DFT results

## YAsS (Pnma), P substituting for S, 1 in 16
PBEsol results
remark: doubtful
net spin moment of the cell: 0.995 μB

## Ga4Al2P3Sb3 (P3m1, #156), zinc on the gallium site (site 4 of 4), substitution level 1/12
r2SCAN+D3(BJ) results
remark: doubtful
net spin moment of the cell: 0.108 μB
largest spin moment on one atom: 0.016 μB

## Co2B2O5 (P-1, #2), cadmium on the cobalt site (site 2 of 2), substitution level 1/8
r2SCAN+rVV10 results
net spin moment of the cell: 21 μB
largest spin moment on one atom: 2.669 μB

## InGa3N4 (P3m1, #156), neutral vacancy on the gallium sublattice (site 1 of 6), calculated in a cell of 48 atoms
vdW-DF-C09 results
remark: doubtful: the moment doesn't fit the electron count, so bands are partly filled on this k-mesh
net spin moment of the cell: 2.834 μB
largest spin moment on one atom: 0.582 μB

## Mg2InAl3O8 (C2/m, #12), neutral vacancy on the magnesium sublattice, calculated in a cell of 28 atoms
PBEsol+SOC results
net spin moment of the cell: 2 μB
largest spin moment on one atom: 0.398 μB
largest orbital moment on one atom, in size: 0.002 μB

## ilmenite-type ZnSiO3, platinum on the zinc site, 7.14% Pt doping
r2SCAN results
net spin moment of the cell: 2 μB
largest spin moment on one atom: 1.277 μB

## HP-clinoenstatite MgSiO3, antimony on the silicon site, 25% Sb doping
PBEsol results
net spin moment of the cell: 0.975 μB
largest spin moment on one atom: 0.181 μB

## CsK2InCl6 (R3), Ba substituting for K (site 2 of 2), 1 in 6
PBEsol results
net spin moment of the cell: 1 μB
largest spin moment on one atom: 0.341 μB

## In5AlP2As4 (P3m1, #156), titanium on the indium site (site 2 of 5), 5% Ti doping
r2SCAN results
net spin moment of the cell: 1 μB
largest spin moment on one atom: 0.816 μB

## BaTiO3 (C2221, #20), cobalt on the titanium site (site 1 of 2), substitution level 1/6
MVS results
remark: doubtful: the moment doesn't fit the electron count, so bands are partly filled on this k-mesh
net spin moment of the cell: 1.509 μB
largest spin moment on one atom: 1.592 μB

## Sc2ZrCo3 (P4/mmm, #123), tantalum on the scandium site, substitution level 1/8
r2SCAN results
remark: doubtful
net spin moment of the cell: 7.116 μB

## FeCoNiAl (F-43m, #216), manganese on the cobalt site, substitution level 1/8
LDA results
remark: doubtful
net spin moment of the cell: 31.67 μB